Computed values

With r2SCAN, we obtain for boron nitride in #186 an energy of formation of -1.15 eV/atom. As measured, BN (phase not stated) has a formation enthalpy of -59.97 kcal/mol (298 K, crystalline, fluorine bomb calorimetry).